At the PET-OMat-S (machine-learned potential) level, VW₂N₃ [Amm2] shows a bulk modulus of 361 GPa.
According to PBEsol, the AuIn₂ (100) surface [P4/nmm] (thickness t = 5.3 Å) has a density of states within about 0.2 eV of the Fermi level of 0.402 states/eV per atom.